Simulation summary

Crystal	Symmetry	Theory	Calculated band gap [eV]
AlI3Cl6	C2/c	r2SCAN+rVV10	1.85
defect chalcopyrite HgAl₂S₄	-	HSE06 hybrid DFT	3.15
K₃GaTe₃	P2₁/c	DD-r2SCANH with spin-orbit coupling	2.85
InGe₂SbTe₅	P3m1	HSE06 hybrid DFT	0.00
ordered LiGaTe₀.₅S₁.₅	C2	HSE06 hybrid DFT	3.55
Ag₈Mg₃Ga₄RhF₂₈	P1	HSE06 hybrid DFT	2.37
KPbF₅	C2/c	r2SCAN meta-GGA	3.84
Cu₂HgGeSe₃S	Cm	r2SCAN+rVV10	0.00